{"formula": "Ca₂Ge₃O₈", "sg": "R3̄c, rhombohedral", "case": "(101̄1) facet", "xc": "r2SCAN meta-GGA", "surface energy per unit area [J m-2]": 1.2}
{"formula": "TlW₂O₆F", "sg": "C2, monoclinic", "xc": "r2SCAN+rVV10", "density [g/cm^3]": 7.64, "energy relative to competing phases [meV/atom]": 3, "cohesion energy [eV atom⁻¹]": 5.97}